Simulation summary

interstitial O2 molecule in amorphous In-Ga-Zn oxide (In:Ga:Zn = 5:1:6), at a site beside a void where it rests at charge 0 as a triplet O2 molecule, with O bonded to In at 2.64 Å, and O bonded to Zn at 2.29 Å, Zn at 2.38 Å, Fermi level at the conduction band minimum, against O2 gas
functional: HSE06 (relaxed in HSE06)
remark: a learned potential made the glass; not checked against measurements, and a related check on crystals missed; without dispersion; one site in one model; includes a lasting rearrangement of the glass
formation energy (charge -1): 0.64 eV
formation energy (charge -2): -0.16 eV

CH3CO adsorbed on CoAl(110) exposing both Al and Co atoms
functional: RPBE//rev-vdW-DF2
remark: the same calculation in rev-vdW-DF2 missed its lab check
formation energy (against CH4(g), H2O(g) and H2(g)): 2.22 eV

BN(C(CH3)(NCH(CH3)2))(CH(CH3)2) on Cu(111)
functional: optB88-vdW//rev-vdW-DF2
remark: the same calculation in rev-vdW-DF2 missed its lab check
formation energy (against BH3(g), NH3(g), CH4(g) and H2(g)): 4.75 eV

CH3CH2C(O)CHCHCHC adsorbed on Ru(0001)
functional: RPBE//rev-vdW-DF2
remark: the same calculation in rev-vdW-DF2 missed its lab check
formation energy (against CH4(g), H2O(g) and H2(g)): 8.06 eV

CCHCHC(C)CHC adsorbed on Rh(111)
functional: optB88-vdW//rev-vdW-DF2
remark: the same calculation in rev-vdW-DF2 missed its lab check
formation energy (against CH4(g) and H2(g)): 7.57 eV

substitutional chlorine impurity (Cl_O) in amorphous InGaZnO4, O site with bonds to Ga (1.89, 1.89 Å) and In (2.20 Å) before defect formation, εF at the CBM, μ = ½E(Cl2) and ½E(O2)
functional: HSE06 (relaxed in HSE06)
remark: a learned potential made the glass; not checked against measurements; one site in one model
formation energy (charge +1): 2.32 eV
formation energy (charge -1): 3.82 eV

cyclo-[C(CH2CH3)CH2CH2CH2CH2] on Si-terminated NiSi2(111)
functional: r2SCAN+rVV10//rev-vdW-DF2
remark: the same calculation in rev-vdW-DF2 missed its lab check
formation energy (against CH4(g) and H2(g)): 4.70 eV

Mo(CH3C(CH2)(CH3)N)((CH3)3CN)(N(CH3)2)2 adsorbed on Si-terminated tetragonal MoSi2(112)
functional: optB88-vdW//rev-vdW-DF2
remark: the same calculation in rev-vdW-DF2 missed its lab check
formation energy (against Mo(s), CH4(g), NH3(g) and H2(g)): 6.99 eV